First-principles data

harmonic transition-state theory on rev-vdW-DF2 predicts that Al(N(CH3)2)3(ad) + CoCl2(ad) → Al(N(CH3)2)3Cl(ad) + CoCl(ad) on CoAl(110) (Al/Co-terminated) (remark: this method missed its lab check on barriers; the program warned about an electronic state; the barrier may be far too high, as the path may not begin at the reactant's lowest pose) has a 200 °C forward rate constant per site at unit coverages, log10(k/s⁻¹) of 2.7, a 300 °C forward rate constant per site at unit coverages, log10(k/s⁻¹) of 4.3, a 400 °C forward rate constant per site at unit coverages, log10(k/s⁻¹) of 5.5 and a log10 of the reverse rate coefficient in s⁻¹ per surface site at 300 °C, for unit coverages of the reacting species of 6.3.
r²SCAN gives an isolated 1.11 nm thick (001) slab of nickel monosilicide in Pnma (16-atomic-layer slab, Si-terminated on both sides, unrelaxed spacing of 0.59 Å to the subsurface Ni layer, ordered O adlayer of 5.9 atoms/nm² on the top surface) a relaxed interlayer spacing d_1,2 (layers numbered from the top) of 0.577 angstrom, a relaxed interlayer spacing d_2,3 (layers numbered from the top) of 0.604 angstrom and a relaxed interlayer spacing d_3,4 (layers numbered from the top) of 0.604 angstrom.
DD-r2SCAN predicts that P on the N site (P_N) in 2H-aluminum nitride (total magnetization (μB): 1 for q = +1, 0 for q = 0) (remark: such barriers missed their lab check, and real ones can be far lower) has a ΔEb for h⁺ capture (Marcus), initial charge state 0 of 0.10 eV.
RPBE//r2SCAN+rVV10 predicts that the reaction Cl(g) → Cl(surface) on CoSi2(111) with Si–Co–Si trilayer termination and 12.8 Cl atoms nm⁻² adsorbed on the initially clean surface (surface unit cell of 1.10 nm²) (remark: not checked against measurements; a rebuilt layer, which a real surface needn't reach) has a mean ΔE_rxn from zero up to this coverage of -2.68 eV.
LAK with a full core hole on r2SCAN geometries gives an O atom (neighbours Zn at 1.94 Å (which has 4 O), In at 2.15 Å (6 O), Zn at 2.21 Å (5 O), In at 2.23 Å (5 O)) in non-crystalline In-Zn oxide of metal composition In:Zn = 2:1 (quenched, defect-free, sample ID 4, 1 eV broadening applied, energy calibrant: measured ZnO peak) (remark: such values missed their lab check; a learned potential made the glass) an O K-edge XANES onset energy at σ = 0.25 Mb of 531.30 eV, an O K-edge XAS intensity-weighted average energy (IWAE, 528–548 eV) of 538.34 eV, an O K-edge NEXAFS peak position (1st of 3) of 532.8 eV, a hν at the 2nd of 3 O K-edge absorption maxima of 538.0 eV and an O K-edge absorption peak energy (3rd of 3 peaks) of 542.9 eV.
rev-vdW-DF2 gives the AbC/AcB structure of antiparallel (AP) bilayer MgCl2 (stacking sequence read from the bottom up, capital letters denote anions) (remark: not checked against measurements) a valence band edge Ev relative to the vacuum above the top surface of -8.321 eV and a conduction band minimum relative to the top vacuum level of -2.563 eV.
r²SCAN predicts that zinc blende ZnO doped with Zr on 4.17% of cation sites, charge-compensated by cation vacancies on 4.17% of cation sites (zero pressure, one Zn44Zr2O48 SQS) (remark: not checked against measurements) has an a-axis lattice constant of 4.550 angstrom.
HSE06 (relaxed in HSE06) + transition-state theory with r2SCAN prefactors gives interstitial hydrogen in amorphous indium gallium zinc oxide (In:Ga:Zn = 2:1:2) (structure 3, 161 atoms per cell) (remark: a learned potential made the glass; the activation energy is too high, to judge by measurements) a log10 of the defect diffusion coefficient in cm²/s for charge state +1 at 100 °C of -16.0, a log10 of the defect diffusion coefficient in cm²/s for charge state +1 at 200 °C of -13.1 and a log10 of the defect diffusion coefficient in cm²/s for charge state +1 at 300 °C of -11.2.